HSE06 gives a defect pair of H at an interstitial site and H at an interstitial site (H_i–H_i) in theta-alumina (charge -1, spin 1/2, about C1 symmetry, nucleus: O with 4 Al at 1.83 to 2.01 Å, 2.24 Å from the atom with the most spin) (remark: this charge is never the stable one) a PAW-sphere p spin population of the atom of 0.023 electrons.
HSE06 gives a defect pair of Zn incorporated on the Al sublattice and a N vacancy (Zn_Al–V_N) in AlN (aluminum nitride) (charge +1, spin 1/2, about Cs symmetry, nucleus: N with 4 Al at 1.84 to 1.92 Å, 1.84 Å from the atom with the most spin, mean of 2 alike) a PAW-sphere p spin population of the atom of 0.015 electrons.
HSE06 gives a defect pair of Al incorporated on the Hf sublattice and Sc incorporated on the Hf sublattice (Al_Hf–Sc_Hf) in o-hafnium oxide (Pca21, #29) (charge -1, spin 1/2, about C1 symmetry, nucleus: O with 1 Al at 1.91 Å, 1 Hf at 2.29 Å and 1 Sc at 2.57 Å, with the most spin) (remark: this charge is never the stable one; the electron may be partly the host's own) a PAW-sphere p spin population of the atom of 0.629 electrons.
HSE06 predicts that a defect pair of La incorporated on the Zr sublattice and Ta incorporated on the Hf sublattice (La_Zr–Ta_Hf) in HfZrO4 (HZO) (Pc, #7) (polar orthorhombic phase, Hf and Zr in alternate (001) planes, charge +1, spin 1/2, about C1 symmetry, nucleus: O with 1 O at 2.07 Å, 2 Hf at 2.20 to 2.33 Å and 2 Zr at 2.22 to 2.27 Å, 2.07 Å from the atom with the most spin) (remark: a lower, rearranged state exists) has a PAW-sphere p spin population of the atom of 0.345 electrons.
HSE06 predicts that a defect pair of Ge incorporated on the Zr sublattice and La incorporated on the Zr sublattice (Ge_Zr–La_Zr) in monoclinic zirconia (charge 0, spin 1/2, about C1 symmetry, nucleus: O with 1 Ge at 1.87 Å, 1 O at 2.15 Å, 1 Zr at 2.17 Å and 1 La at 2.52 Å, 2.15 Å from the atom with the most spin) (remark: a lower, rearranged state exists) has a PAW-sphere p spin population of the atom of 0.352 electrons.
HSE06 gives N on O's site next to N on O's site in MgO (Fm-3m) (charge +1, spin 1/2, about D2h symmetry, nucleus: N with 1 N at 1.47 Å and 4 Mg at 1.97 to 2.25 Å, part of the defect and with the most spin, mean of 2 alike) (remark: this charge is never the stable one) a PAW-sphere p spin population of the atom of 0.283 electrons.